| Crystal | Space group | System | Theory | Result |
|---|---|---|---|---|
| YScCu2Ga2 | P-3m1, No. 164 | at 6 GPa | vdW-DF3-opt1 | density of states within about 0.2 eV of the Fermi level 0.494 states/eV per atom |
| Pb3Sn3Se2S4 | P1, No. 1 | - | rVV10 | highest zone-centre vibration of the computed cell 214.0 cm⁻¹; energy of mixing from PbSnSe2 and PbSnS2 in the R3m structure 4.520 meV/atom |